DFT results

Al3GaO4 in C2; PBEsol; static permittivity: 10.7
RbKBa4Bi2O10 in C2/m; r2SCAN+D4; static permittivity: 22.2
SnSeO5 in C2/c; PBEsol; static permittivity: 9.4
Rb$_{2}$KTa$_{3}$O$_{9}$ in P3m1, trigonal; r²SCAN; static permittivity: 80.5
Cs$_{4}$BeAs$_{2}$ in R-3m, rhombohedral; LDA; static permittivity: 9.1
YLuH$_{2}$O$_{2}$S$_{2}$ in Pm, monoclinic; PBEsol; static permittivity: 13.0
BaSrCl$_{4}$ in R-3m, rhombohedral; PBEsol; static permittivity: 7.9
BaSrAgSbO6 in I-4; PBEsol (remark: doubtful); static permittivity: 22.9
Tl$_{2}$GeF$_{6}$ (thallium hexafluorogermanate) in Fm-3m, cubic; PBEsol; static permittivity: 16.5
SrCa$_{2}$O$_{3}$ in P-3m1, trigonal; PBEsol; static permittivity: 16.9
Li$_{5}$AgI$_{6}$ in P31m, trigonal; PBEsol; static permittivity: 5.2
Mg$_{2}$Zn$_{2}$S$_{3}$Se in Amm2, orthorhombic; PBEsol; static permittivity: 8.1
Na2CdBr3Cl in Amm2; PBEsol; static permittivity: 6.2
Al$_{5}$PSb$_{4}$ in Imm2, orthorhombic; PBEsol (remark: doubtful); static permittivity: 13.2
KAg$_{3}$ZrSe$_{3}$S in R3m, rhombohedral; PBEsol; static permittivity: 7.1
KRhSeS in C2/m, monoclinic; PBEsol (remark: doubtful); static permittivity: 12.8
CsRbH$_{2}$Br$_{2}$Cl$_{2}$ in C2, monoclinic; PBEsol; static permittivity: 7.1
SrV$_{2}$O$_{6}$ (strontium metavanadate) in C2/m, monoclinic; PBEsol; static permittivity: 25.4
Cs2MgBr4 in I4/mmm; PBEsol; static permittivity: 7.6
Al$_{3}$GaSi$_{2}$O$_{10}$ in Cm, monoclinic; PBEsol; static permittivity: 13.3
KHgS in C2/m, monoclinic; PBEsol (remark: doubtful); static permittivity: 15.9
Ag2InGaGeO6 in C2; PBEsol (remark: doubtful); static permittivity: 8.8
NaAgGaBO$_{4}$ in I-4, tetragonal; PBEsol; static permittivity: 9.4
CaSnCd$_{2}$O$_{4}$ in Pmm2, orthorhombic; PBEsol; static permittivity: 12.4